compound  symmetry  system  method  remark  result
Si2N2O  Cmc21  complex formed by the O vacancy and a C atom occupying a N lattice site, charge +2, spin 1/2, about C1 symmetry, nucleus: Si with 1 O at 1.61 Å, 2 N at 1.70 to 1.75 Å and 1 C at 1.80 Å, 1.8 Å from the atom with the most spin  r2SCAN on HSE06 geometries  -  net spin on the atom (in its Voronoi cell) 0.011 electrons
4H-SiC  -  complex formed by a H interstitial defect and a Cl atom occupying a C lattice site, 4H polytype, charge -1, spin 1/2, on the hexagonal site of C, about C1 symmetry, nucleus: Si with 4 C at 1.89 to 1.91 Å and 1 Si at 2.64 Å, 2.64 Å from the atom with the most spin  HSE06  -  net spin on the atom (in its Voronoi cell) 0.061 electrons; net p spin on the atom (in its PAW sphere) 0.002 electrons; net d spin on the atom (in its PAW sphere) 0.016 electrons
diamond cubic Si  -  complex formed by a Fe interstitial defect and Zn on a lattice site, charge -1, spin 3/2, about C3v symmetry, nucleus: Si with 3 Si at 2.34 to 2.37 Å, 1 Zn at 2.42 Å and 1 Fe at 2.65 Å, 2.65 Å from the atom with the most spin, mean of 3 alike  HSE06  -  net spin on the atom (in its Voronoi cell) 0.017 electrons; net s spin on the atom (in its PAW sphere) 0.004 electrons; net p spin on the atom (in its PAW sphere) 0.005 electrons; net d spin on the atom (in its PAW sphere) 0.001 electrons
monoclinic HfO2  P21/c  Cr on Hf's site, charge +1, spin 1/2, about C1 symmetry, nucleus: Cr with 6 O at 1.64 to 2.22 Å, part of the defect and with the most spin  r2SCAN on HSE06 geometries  -  net spin on the atom (in its Voronoi cell) 1.153 electrons
quartz (SiO2)  P3221  As atom occupying a Si lattice site, charge 0, spin 1/2, about C2 symmetry, nucleus: Si with 4 O at 1.61 to 1.62 Å, 4.73 Å from the atom with the most spin, mean of 2 alike  HSE06  this charge is never the stable one  net spin on the atom (in its Voronoi cell) 0.000 electrons
rutile SnO2  P42/mnm  vacancy of Sn, charge -1, spin 1/2, about C1 symmetry, nucleus: Sn with 6 O at 2.04 to 2.09 Å, 4.13 Å from the atom with the most spin  HSE06  the state is in doubt  net spin on the atom (in its Voronoi cell) 0.000 electrons; net d spin on the atom (in its PAW sphere) 0.001 electrons
monoclinic ZrO2  P21/c  interstitial O, charge -1, spin 1/2, about C1 symmetry, nucleus: Zr with 7 O at 2.06 to 2.29 Å, 3.19 Å from the atom with the most spin  PBEsol on HSE06 geometries  this charge is never the stable one  net spin on the atom (in its Voronoi cell) -0.004 electrons
zinc-blende SiGe  -  complex formed by a H interstitial defect and the Si vacancy, an ordered alloy, charge -1, spin 1, about C3v symmetry, nucleus: Ge with 4 Si at 2.40 to 2.42 Å, 4.09 Å from the atom with the most spin, mean of 6 alike  DD-PBE0 on HSE06 geometries  -  net spin on the atom (in its Voronoi cell) 0.031 electrons
cubic GaP  -  phosphorus–gallium divacancy, charge -3, spin 1/2, about Cs symmetry, nucleus: P with 4 Ga at 2.36 to 2.37 Å, 6.03 Å from the atom with the most spin, mean of 2 alike  DD-PBE0 on HSE06 geometries  -  net spin on the atom (in its Voronoi cell) 0.017 electrons
HfZrO4  Pc  complex formed by a H interstitial defect and a C atom occupying an O lattice site, polar orthorhombic phase, Hf and Zr in alternate (001) planes, charge 0, spin 1/2, on the O site with 2 Hf and 1 Zr at a mean 2.11 Å, about C1 symmetry, nucleus: Hf with 6 O at 2.07 to 2.23 Å, 1 C at 2.15 Å and 1 H at 2.54 Å, 2.15 Å from the atom with the most spin  DD-PBE0 on HSE06 geometries  this charge is never the stable one  net spin on the atom (in its Voronoi cell) 0.005 electrons
β-Si3N4  -  Pt interstitial defect, charge +1, spin 1/2, about Ci symmetry, nucleus: Si with 4 N at 1.73 to 1.74 Å, 5.65 Å from the atom with the most spin, mean of 2 alike  HSE06  -  net spin on the atom (in its Voronoi cell) 0.000 electrons
wurtzite GaN  -  Ni atom occupying a Ga lattice site, charge 0, spin 3/2, about C3v symmetry, nucleus: Ni with 4 N at 1.94 to 1.95 Å, part of the defect and with the most spin  r2SCAN on HSE06 geometries  -  net spin on the atom (in its Voronoi cell) 1.845 electrons
HfSiO4  I41/amd  P on Si's site, charge 0, spin 1/2, about C2 symmetry, nucleus: P with 4 O at 1.60 to 1.68 Å, part of the defect and with the most spin  PBEsol on HSE06 geometries  this charge is never the stable one  net spin on the atom (in its Voronoi cell) 0.441 electrons
zinc-blende InP  F-43m  vacancy of P, charge +2, spin 1/2, about C3v symmetry, nucleus: P with 4 In at 2.51 to 2.59 Å, 2.51 Å from the atom with the most spin, mean of 3 alike  PBEsol on HSE06 geometries  this charge is never the stable one  net spin on the atom (in its Voronoi cell) 0.020 electrons